Computed values

## Sc6Ga2O (space group Fm-3m, #225), (111) surface, outermost layer O, subsurface Sc3Ga and, on the other side, outermost layer Sc3Ga, subsurface Sc3Ga
r²SCAN results
avg. surface energy γ_s: 1.24 J/m^2
mean direction-averaged surface stress (tensile positive): 0.4 N/m

## CuHg2BSe4 (space group I-4, #82), (001) surface, outermost layer Cu (out of CuHg), subsurface 2 Se and, on the other side, outermost layer Hg (out of CuHg), subsurface 2 Se
r²SCAN results
avg. surface energy γ_s: 0.39 J/m^2
mean direction-averaged surface stress (tensile positive): -0.2 N/m

## CaYAu2Ga4 (space group Amm2), (001) surface, ending in Au over 2 Ga and Ca and, on the other side, ending in Au over 2 Ga and Y
r²SCAN results
avg. surface energy γ_s: 0.97 J/m^2
mean direction-averaged surface stress (tensile positive): 1.0 N/m

## InNb2O6 (space group C2/m, #12), (20-3) surface, outermost layer 2 O (out of InO4), subsurface O and, on the other side, outermost layer InO2 (out of InO4), subsurface O
r²SCAN results
avg. surface energy γ_s: 0.30 J/m^2
mean direction-averaged surface stress (tensile positive): 1.8 N/m

## Cu2HgSnTe3S (space group Cm, #8), (11-1) surface, outermost layer Cu, subsurface Te and, on the other side, outermost layer Te, subsurface Sn
r2SCAN+rVV10 results
avg. surface energy γ_s: 0.53 J/m^2
mean direction-averaged surface stress (tensile positive): 0.5 N/m

## Ca4RuO6 (space group R-3c), (01-12) surface, ending in half a plane of Ca over O
r²SCAN results
remark: The ionisation energy lies outside the usual range, so it may be wrong
avg. surface energy γ_s: 1.42 J/m^2
surface LUMO depth below the bulk conduction band minimum: 0.35 eV
mean direction-averaged surface stress (tensile positive): 1.4 N/m

## LaFeRhGe2 (space group I-4m2, #119), (101) surface, outermost layer half a plane of La, subsurface Fe and, on the other side, outermost layer half a plane of La, subsurface Rh
r²SCAN results
avg. surface energy γ_s: 1.46 J/m^2
mean direction-averaged surface stress (tensile positive): 0.6 N/m

## Y3ZnN (space group Pm-3m, #221), (210) surface, outermost layer YN (out of Y2N), subsurface YZn and, on the other side, outermost layer Y (out of Y2N), subsurface YZn
r²SCAN results
avg. surface energy γ_s: 1.39 J/m^2
mean direction-averaged surface stress (tensile positive): 1.1 N/m

## CaAlSiO4F (space group C2/c), (110) surface, ending in SiO over O and, on the other side, ending in Ca over O
r²SCAN results
avg. surface energy γ_s: 1.40 J/m^2
occupied surface-state energy relative to the VBM: 0.82 eV
mean direction-averaged surface stress (tensile positive): -1.6 N/m

## Mo8P5 (space group Pm, #6), (10-1) surface, outermost layer half a plane of P, subsurface Mo
r²SCAN results
avg. surface energy γ_s: 2.03 J/m^2
mean direction-averaged surface stress (tensile positive): 2.9 N/m

## Y4C3 (space group I-43d, #220), (211) surface, outermost layer half a plane of Y, subsurface Y and C
r²SCAN results
avg. surface energy γ_s: 1.52 J/m^2
mean direction-averaged surface stress (tensile positive): 1.6 N/m

## Si2(CN2)N2 (space group Aea2, #41), (011) surface, outermost layer Si, subsurface N
r²SCAN results
avg. surface energy γ_s: 1.81 J/m^2
mean direction-averaged surface stress (tensile positive): -0.7 N/m

## Ba2MgGa3Al4 (space group P-4m2, #115), (001) surface, outermost layer half a plane of Ba, subsurface Ga and, on the other side, outermost layer half a plane of Ba, subsurface Al
r²SCAN results
avg. surface energy γ_s: 0.96 J/m^2
mean direction-averaged surface stress (tensile positive): 1.1 N/m

## SrIr2P2 (space group P3221, #154), (10-11) surface, outermost layer half a plane of Ir, subsurface P, Ir and P
r²SCAN results
avg. surface energy γ_s: 1.37 J/m^2
mean direction-averaged surface stress (tensile positive): 0.9 N/m

## ScZrCo2Al (space group Imm2), (101) surface, ending in half a plane of Al over Zr and, on the other side, ending in half a plane of Al over Sc
r²SCAN results
avg. surface energy γ_s: 2.07 J/m^2
mean direction-averaged surface stress (tensile positive): 2.0 N/m

## La3YO6 (space group Ia-3, #206), (110) surface, outermost layer LaO3, subsurface 2 La and, on the other side, outermost layer LaO2, subsurface Y2O2
r²SCAN results
avg. surface energy γ_s: 0.96 J/m^2
surface LUMO depth below the bulk conduction band minimum: 0.27 eV
mean direction-averaged surface stress (tensile positive): 0.2 N/m

## D03 trimanganese silicide, (100) surface, outermost layer 2 Mn, subsurface MnSi and, on the other side, outermost layer MnSi, subsurface 2 Mn
r²SCAN results
avg. surface energy γ_s: 1.74 J/m^2
mean direction-averaged surface stress (tensile positive): 2.9 N/m

## Hg2ZnTe3 (space group Cc, #9), (110) surface, outermost layer Hg, subsurface Te, Hg and Te and, on the other side, outermost layer Te, subsurface Hg and Te
r2SCAN+rVV10 results
avg. surface energy γ_s: 0.44 J/m^2
mean direction-averaged surface stress (tensile positive): 0.1 N/m

## Ba6Ga5O (space group R-3c, #167), (0001) surface, outermost layer O, subsurface Ga and, on the other side, outermost layer Ga, subsurface 3 Ba
r²SCAN results
avg. surface energy γ_s: 0.54 J/m^2
mean direction-averaged surface stress (tensile positive): -0.1 N/m

## Zr4AlC3 (space group P63/mmc), (10-11) surface, ending in Zr over C (out of ZrC), Al, Zr, Zr, Zr, C, C, ZrC, Zr, Al, C and Zr and, on the other side, ending in Al over Zr, Zr, C, ZrC, Al, C, Zr, Zr, Zr (out of ZrC), Zr, C, C, C and ZrC
r²SCAN results
avg. surface energy γ_s: 2.10 J/m^2
mean direction-averaged surface stress (tensile positive): 2.0 N/m

## Ti5Ga3 (space group P63/mcm), (0001) surface, ending in Ti3Ga3 over 2 Ti and, on the other side, ending in 2 Ti over Ti3Ga3
r²SCAN results
avg. surface energy γ_s: 1.85 J/m^2
mean direction-averaged surface stress (tensile positive): 0.5 N/m

## beta-Mn3Al9Si, (10-11) surface, outermost layer 2 Al, subsurface Al and, on the other side, outermost layer Mn, subsurface Si, Mn and 2 Al
r²SCAN results
avg. surface energy γ_s: 1.51 J/m^2
mean direction-averaged surface stress (tensile positive): 1.3 N/m

## Fe3CoSi4 (space group R3, #146), (01-12) surface, outermost layer Si, subsurface FeSi and Fe and, on the other side, outermost layer Si, subsurface FeSi and Co
r²SCAN results
avg. surface energy γ_s: 2.16 J/m^2
mean direction-averaged surface stress (tensile positive): 1.6 N/m

## Sc8Ru2Ga (space group Imm2, #44), (011) surface, outermost layer ScRu, subsurface Sc and, on the other side, outermost layer Sc, subsurface Ga
r²SCAN results
avg. surface energy γ_s: 1.43 J/m^2
mean direction-averaged surface stress (tensile positive): 1.1 N/m

## Cu2ZnO4 (space group Fd-3m, #227), (311) surface, outermost layer 2 O (out of 3 O), subsurface O and, on the other side, outermost layer O (out of 3 O), subsurface Cu
r²SCAN results
avg. surface energy γ_s: 1.29 J/m^2
mean direction-averaged surface stress (tensile positive): 1.4 N/m

## antarcticite (CaCl2·6H2O), (10-11) surface, outermost layer H, subsurface O (out of HO2), H and Cl and, on the other side, outermost layer H, subsurface HO (out of HO2), H, H, O and H
r2SCAN+rVV10 results
avg. surface energy γ_s: 0.30 J/m^2
mean direction-averaged surface stress (tensile positive): 0.4 N/m

## ordered TiVGe0.5Si0.5 (space group P4mm, #99), (101) surface, outermost layer V, subsurface Ge and, on the other side, outermost layer Ti, subsurface Ti and V
r²SCAN results
avg. surface energy γ_s: 2.77 J/m^2
mean direction-averaged surface stress (tensile positive): 1.5 N/m

## Ag2HgGeO4 (space group Fmm2), (001) surface, ending in half a plane of Ag over 2 O
r²SCAN results
avg. surface energy γ_s: 0.83 J/m^2
mean direction-averaged surface stress (tensile positive): -1.2 N/m

## Cu2CdSnSe2S2 (space group Fmm2), (010) surface, ending in S over 2 Cu and, on the other side, ending in CdSnSe2 over S
r²SCAN results
avg. surface energy γ_s: 0.48 J/m^2
mean direction-averaged surface stress (tensile positive): 0.5 N/m

## V4CP2 (space group P-62m, #189), (10-10) surface, outermost layer V2CP2, subsurface V and, on the other side, outermost layer V, subsurface V and V
r²SCAN results
avg. surface energy γ_s: 2.23 J/m^2
mean direction-averaged surface stress (tensile positive): 2.3 N/m

## VW2Al (space group Ama2, #40), (011) surface, outermost layer half a plane of V, subsurface VWAl and, on the other side, outermost layer half a plane of V, subsurface W2Al
r²SCAN results
avg. surface energy γ_s: 2.99 J/m^2
mean direction-averaged surface stress (tensile positive): 2.1 N/m

## RuSbAs (space group Pmn21, #31), (011) surface, outermost layer half a plane of Sb, subsurface As and, on the other side, outermost layer half a plane of Sb, subsurface Sb and Ru
r²SCAN results
avg. surface energy γ_s: 1.34 J/m^2
mean direction-averaged surface stress (tensile positive): 0.8 N/m